Computed values

- gaseous BMe2(OSiH3), name: dimethyl(siloxy)borane: G0W0@ωB97X-D3(BJ)//ωB97X-D3(BJ) (remark: not checked against measurements) ionization energy of occupied level 12, counted from the highest, degenerate levels grouped 22.3 eV, ionization energy of occupied level 13, counted from the highest, degenerate levels grouped 23.0 eV, ionization energy of occupied level 14, counted from the highest, degenerate levels grouped 31.1 eV